Calculated properties

Q: What does MACE-MPA-0 (machine-learned potential) give for SrGaP₂O₈ [C2/m, No. 12]?
A: The lowest optical phonon at the zone centre (negative if imaginary) is -49.41 cm⁻¹.

Q: What does SevenNet-l3i5 (machine-learned potential) give for MnCo₂PdNi₄ intermetallic [P4̄m2, No. 115]?
A: The lowest optical phonon at the zone centre (negative if imaginary) is 116.4 cm⁻¹.

Q: What does r²SCAN+D3(BJ) give for cyclohexasulfur (S) (at 1 GPa)?
A: The lowest optical phonon at the zone centre (negative if imaginary) is 105.4 cm⁻¹.

Task: estimate the SevenNet-0 (machine-learned potential) result for V₂Au intermetallic [C2/m, No. 12].
Answer: lowest optical phonon at the zone centre (negative if imaginary) 92.13 cm⁻¹

Task: estimate the Stillinger-Weber (force field) result for Zn₄HgS₄Te [Cm, No. 8].
Answer: lowest optical phonon at the zone centre (negative if imaginary) 58.43 cm⁻¹

Task: estimate the PBEsol result for Hg₄Zn₂S₃Te₃ [P3m1, No. 156].
Answer: lowest optical phonon at the zone centre (negative if imaginary) 13.84 cm⁻¹

Task: estimate the PBEsol result for PbBiAsS₅ [P1̄, No. 2].
Answer: lowest optical phonon at the zone centre (negative if imaginary) 27.81 cm⁻¹, mean electronic relative permittivity 10.79 and long-wavelength refractive index (mean over directions) 3.285

Task: estimate the PET-OMat-S (machine-learned potential) result for Sr3PtIn3Sn2 [P-62m].
Answer: lowest optical phonon at the zone centre (negative if imaginary) 59.29 cm⁻¹

Task: estimate the PBEsol result for TiCu2Al [P63/mmc].
Answer: lowest optical phonon at the zone centre (negative if imaginary) 110.7 cm⁻¹

Q: What does PET-MAD-S 1.6+D3(BJ) (machine-learned potential) give for W₂TiS₅Te [Cm, No. 8]?
A: The lowest optical phonon at the zone centre (negative if imaginary) is 88.18 cm⁻¹.

Q: What does PET-OMat-S (machine-learned potential) give for calcium iron tin carbide (Ca₂Fe₂Sn₂C) [C2/m, No. 12]?
A: The lowest optical phonon at the zone centre (negative if imaginary) is 90.07 cm⁻¹.

Task: estimate the WC result for palladium mercury fluoride (PdHgF₆) [R3̄, No. 148].
Answer: lowest optical phonon at the zone centre (negative if imaginary) 101.2 cm⁻¹

Task: estimate the r2SCAN result for InAl11O17 [P63/mmc] (+2% biaxial strain in the (10-10) plane).
Answer: lowest optical phonon at the zone centre (negative if imaginary) 36.22 cm⁻¹, mean electronic relative permittivity 3.068 and long-wavelength refractive index (mean over directions) 1.752

Q: What does MACE-MPA-0 (machine-learned potential) give for LaAg₂GeSb [P4/nmm, No. 129]?
A: The lowest optical phonon at the zone centre (negative if imaginary) is -36.30 cm⁻¹.

Task: estimate the PET-OMat-S (machine-learned potential) result for PdCu2Li2 [R-3m].
Answer: lowest optical phonon at the zone centre (negative if imaginary) 103.1 cm⁻¹

Q: What does EAM (force field) give for Co₃PdNi₂ intermetallic [P2/m, No. 10]?
A: The lowest optical phonon at the zone centre (negative if imaginary) is 91.75 cm⁻¹.